DFT results

Task: estimate the HSE06+rVV10 on r2SCAN+rVV10 geometries result for Cs single atom on pristine 1T-phase PtSe2 monolayer, free-standing (where it lands, in a periodic sheet of 48 atoms) (remark: the spin state depends on the k-mesh).
Answer: ε_HOMO relative to E_vac on the atom's side -3.30 eV and LUMO energy relative to the vacuum level on the atom's side -2.76 eV

Task: estimate the HSE06+rVV10 on r2SCAN+rVV10 geometries result for one Rh atom on free-standing monolayer h-BN with a four-atom hole (one N and its three neighbours) whose 6 rim atoms are replaced by O (where it lands, in a periodic sheet of 68 atoms).
Answer: ε_HOMO relative to E_vac on the atom's side -4.54 eV and LUMO energy relative to the vacuum level on the atom's side -2.25 eV